DFT results

RPBE on r2SCAN geometries gives an extra Sb atom in amorphous Ta50C25N25 (relaxed from the largest voids, mean over sites) (remark: not checked against measurements; a learned potential made the glass) a heat of solution relative to bulk Sb of 2.17 eV.
r2SCAN meta-GGA predicts that a Ga atom (with a share of the trapped electrons; neighbours O at 1.89, 1.98 and 2.00 Å; nearest metal Zn at 2.54 Å; 2.34 Å from the defect) at interstitial H (charge -1; as a hydroxyl; nearest metals Zn at 2.3 Å, Ga at 2.3 Å, Ga at 2.4 Å, Ga at 2.7 Å and Ga at 3.0 Å) in amorphous Ga-Zn oxide (Ga:Zn = 5:1) (remark: such values missed their lab check; a learned potential made the glass; metals trap two of the electrons; includes a lasting rearrangement of the glass) has a ⁷¹Ga NMR quadrupolar coupling parameter C_Q of 42.3 MHz and an EFG tensor asymmetry of 0.23.